First-principles data

Calculations on YRh3P in I4mm with DFT-r2SCAN yield a line resistivity at 8 nm linewidth and 300 K (square cross-section, r2SCAN with any spin-orbit coupling correction) of 43.1 uOhm cm, a Drude relaxation time at room temperature (r2SCAN, with any spin-orbit correction) of 14.6 fs, a Ziman resistivity ρ_e-ph at T = 77 K (r²SCAN plus SOC correction, if any) of 4.35 uOhm cm, a Drude plasma frequency from r2SCAN, SOC-corrected where applicable of 3.56 eV, a relative increase in electron-phonon resistivity with temperature at room temperature in r²SCAN (spin-orbit correction included, if any) of 0.364 % per K and a r2SCAN electrical resistivity anisotropy ratio (max/min, including any SOC correction) of 1.02.
With DFT-r2SCAN, we obtain for YZr3N4 (yttrium zirconium nitride) in Pm-3m a line resistivity at 8 nm linewidth and 300 K (square cross-section, r2SCAN with any spin-orbit coupling correction) of 24.9 uOhm cm, a Drude relaxation time at room temperature (r2SCAN, with any spin-orbit correction) of 5.3 fs, a Ziman resistivity ρ_e-ph at T = 77 K (r²SCAN plus SOC correction, if any) of 1.59 uOhm cm, a Drude plasma frequency from r2SCAN, SOC-corrected where applicable of 7.42 eV, a relative increase in electron-phonon resistivity with temperature at room temperature in r²SCAN (spin-orbit correction included, if any) of 0.423 % per K and a r2SCAN electrical resistivity anisotropy ratio (max/min, including any SOC correction) of 1.00.
With DFT-r2SCAN, we obtain for Sc2SiSe in Cmcm a line resistivity at 8 nm linewidth and 300 K (square cross-section, r2SCAN with any spin-orbit coupling correction) of 33.0 uOhm cm, a Drude relaxation time at room temperature (r2SCAN, with any spin-orbit correction) of 16.3 fs, a Ziman resistivity ρ_e-ph at T = 77 K (r²SCAN plus SOC correction, if any) of 3.68 uOhm cm, a plasma energy ħω_p (r2SCAN) of 3.00 eV, a relative increase in electron-phonon resistivity with temperature at room temperature in r²SCAN (spin-orbit correction included, if any) of 0.387 % per K and a r2SCAN electrical resistivity anisotropy ratio (max/min, including any SOC correction) of 3.32.
Calculations on intermetallic ScAg2In4 in P4/mmm with DFT-r2SCAN yield a line resistivity at 8 nm linewidth and 300 K (square cross-section, r2SCAN with any spin-orbit coupling correction) of 36.2 uOhm cm, a Drude relaxation time at room temperature (r2SCAN, with any spin-orbit correction) of 11.1 fs, a Ziman resistivity ρ_e-ph at T = 77 K (r²SCAN plus SOC correction, if any) of 3.44 uOhm cm, a Drude plasma frequency from r2SCAN, SOC-corrected where applicable of 5.12 eV, a phonon-limited temperature coefficient of resistivity α (300 K) of 0.347 % per K and a r2SCAN electrical resistivity anisotropy ratio (max/min, including any SOC correction) of 1.19.
With DFT-r2SCAN, we obtain for intermetallic AgZn7 in Fm-3m a line resistivity at 8 nm linewidth and 300 K (square cross-section, r2SCAN with any spin-orbit coupling correction) of 17.8 uOhm cm, a Drude relaxation time at room temperature (r2SCAN, with any spin-orbit correction) of 7.8 fs, a Ziman resistivity ρ_e-ph at T = 77 K (r²SCAN plus SOC correction, if any) of 1.40 uOhm cm, a Drude plasma frequency from r2SCAN, SOC-corrected where applicable of 9.46 eV, a relative increase in electron-phonon resistivity with temperature at room temperature in r²SCAN (spin-orbit correction included, if any) of 0.347 % per K and a r2SCAN electrical resistivity anisotropy ratio (max/min, including any SOC correction) of 1.00.
With DFT-r2SCAN, we obtain for Ca2CuAl2 in Immm a line resistivity at 8 nm linewidth and 300 K (square cross-section, r2SCAN with any spin-orbit coupling correction) of 22.8 uOhm cm, a Drude relaxation time at room temperature (r2SCAN, with any spin-orbit correction) of 15.5 fs, a Ziman resistivity ρ_e-ph at T = 77 K (r²SCAN plus SOC correction, if any) of 2.74 uOhm cm, a Drude plasma frequency from r2SCAN, SOC-corrected where applicable of 4.03 eV, a relative increase in electron-phonon resistivity with temperature at room temperature in r²SCAN (spin-orbit correction included, if any) of 0.372 % per K and a r2SCAN electrical resistivity anisotropy ratio (max/min, including any SOC correction) of 2.87.
Calculations on CaNi5Si2 (calcium nickel silicide) in Immm with DFT-r2SCAN yield a line resistivity at 8 nm linewidth and 300 K (square cross-section, r2SCAN with any spin-orbit coupling correction) of 17.3 uOhm cm, a Drude relaxation time at room temperature (r2SCAN, with any spin-orbit correction) of 17.2 fs, a Ziman resistivity ρ_e-ph at T = 77 K (r²SCAN plus SOC correction, if any) of 2.69 uOhm cm, a plasma energy ħω_p (r2SCAN) of 3.87 eV, a relative increase in electron-phonon resistivity with temperature at room temperature in r²SCAN (spin-orbit correction included, if any) of 0.377 % per K and a r2SCAN electrical resistivity anisotropy ratio (max/min, including any SOC correction) of 3.55.
Calculations on L21 ScPd2Al with DFT-r2SCAN yield a line resistivity at 8 nm linewidth and 300 K (square cross-section, r2SCAN with any spin-orbit coupling correction) of 26.2 uOhm cm, a Drude relaxation time at room temperature (r2SCAN, with any spin-orbit correction) of 7.1 fs, a Ziman resistivity ρ_e-ph at T = 77 K (r²SCAN plus SOC correction, if any) of 4.13 uOhm cm, a plasma energy ħω_p (r2SCAN) of 5.94 eV, a relative increase in electron-phonon resistivity with temperature at room temperature in r²SCAN (spin-orbit correction included, if any) of 0.345 % per K and a r2SCAN electrical resistivity anisotropy ratio (max/min, including any SOC correction) of 1.00.
Calculations on ZrNi2Al5 in I4/mmm with DFT-r2SCAN yield a line resistivity at 8 nm linewidth and 300 K (square cross-section, r2SCAN with any spin-orbit coupling correction) of 26.0 uOhm cm, a τ_Drude(300 K) of 20.4 fs, a Ziman resistivity ρ_e-ph at T = 77 K (r²SCAN plus SOC correction, if any) of 1.56 uOhm cm, a plasma energy ħω_p (r2SCAN) of 4.20 eV, a relative increase in electron-phonon resistivity with temperature at room temperature in r²SCAN (spin-orbit correction included, if any) of 0.388 % per K and a r2SCAN electrical resistivity anisotropy ratio (max/min, including any SOC correction) of 2.25.
With DFT-r2SCAN, we obtain for Sc3AlO (scandium aluminum oxide) in Pm-3m (spin-orbit: if heavy) a line resistivity at 8 nm linewidth and 300 K (square cross-section, r2SCAN with any spin-orbit coupling correction) of 50.1 uOhm cm.
Calculations on Ti4Al2CO in P-3m1 (spin-orbit: if heavy) with DFT-r2SCAN yield a line resistivity at 8 nm linewidth and 300 K (square cross-section, r2SCAN with any spin-orbit coupling correction) of 41.9 uOhm cm.
Calculations on intermetallic SmPd2Ga in Pnma with DFT-r2SCAN yield a line resistivity at 8 nm linewidth and 300 K (square cross-section, r2SCAN with any spin-orbit coupling correction) of 47.9 uOhm cm, a Drude relaxation time at room temperature (r2SCAN, with any spin-orbit correction) of 8.9 fs, a Ziman resistivity ρ_e-ph at T = 77 K (r²SCAN plus SOC correction, if any) of 10.58 uOhm cm, a Drude plasma frequency from r2SCAN, SOC-corrected where applicable of 3.29 eV, a relative increase in electron-phonon resistivity with temperature at room temperature in r²SCAN (spin-orbit correction included, if any) of 0.345 % per K and a r2SCAN electrical resistivity anisotropy ratio (max/min, including any SOC correction) of 1.95.
Calculations on intermetallic Sr2CuGa7 in P-4m2 with DFT-r2SCAN yield a line resistivity at 8 nm linewidth and 300 K (square cross-section, r2SCAN with any spin-orbit coupling correction) of 40.2 uOhm cm, a Drude relaxation time at room temperature (r2SCAN, with any spin-orbit correction) of 6.7 fs, a Ziman resistivity ρ_e-ph at T = 77 K (r²SCAN plus SOC correction, if any) of 6.54 uOhm cm, a Drude plasma frequency from r2SCAN, SOC-corrected where applicable of 4.76 eV, a relative increase in electron-phonon resistivity with temperature at room temperature in r²SCAN (spin-orbit correction included, if any) of 0.347 % per K and a r2SCAN electrical resistivity anisotropy ratio (max/min, including any SOC correction) of 2.85.
Calculations on Ca2InN (calcium indium nitride) in Cmcm with DFT-r2SCAN yield a line resistivity at 8 nm linewidth and 300 K (square cross-section, r2SCAN with any spin-orbit coupling correction) of 81.3 uOhm cm, a Drude relaxation time at room temperature (r2SCAN, with any spin-orbit correction) of 5.9 fs, a Ziman resistivity ρ_e-ph at T = 77 K (r²SCAN plus SOC correction, if any) of 23.36 uOhm cm, a Drude plasma frequency from r2SCAN, SOC-corrected where applicable of 2.84 eV, a phonon-limited temperature coefficient of resistivity α (300 K) of 0.344 % per K and a r2SCAN electrical resistivity anisotropy ratio (max/min, including any SOC correction) of 45.63.
Calculations on Sc3Ni4Ge4 (scandium nickel germanide) in Immm with DFT-r2SCAN yield a line resistivity at 8 nm linewidth and 300 K (square cross-section, r2SCAN with any spin-orbit coupling correction) of 46.0 uOhm cm, a Drude relaxation time at room temperature (r2SCAN, with any spin-orbit correction) of 15.3 fs, an electron-phonon resistivity at 77 K in the Ziman approximation of 6.13 uOhm cm, a Drude plasma frequency from r2SCAN, SOC-corrected where applicable of 2.67 eV, a relative increase in electron-phonon resistivity with temperature at room temperature in r²SCAN (spin-orbit correction included, if any) of 0.370 % per K and a r2SCAN electrical resistivity anisotropy ratio (max/min, including any SOC correction) of 2.60.
Calculations on intermetallic SmPd2Ga2 in I4/mmm with DFT-r2SCAN yield a line resistivity at 8 nm linewidth and 300 K (square cross-section, r2SCAN with any spin-orbit coupling correction) of 32.8 uOhm cm, a Drude relaxation time at room temperature (r2SCAN, with any spin-orbit correction) of 6.6 fs, a Ziman resistivity ρ_e-ph at T = 77 K (r²SCAN plus SOC correction, if any) of 5.06 uOhm cm, a Drude plasma frequency from r2SCAN, SOC-corrected where applicable of 5.49 eV, a relative increase in electron-phonon resistivity with temperature at room temperature in r²SCAN (spin-orbit correction included, if any) of 0.346 % per K and a r2SCAN electrical resistivity anisotropy ratio (max/min, including any SOC correction) of 1.11.